Computed values

[PBE] rhombohedral Zn2SeTe (space group #160): computed direct gap Eg,dir = 0.515 eV; vs lab value: ZnSe0.5Te0.5 (alloy, F-43m): band gap 2.12 eV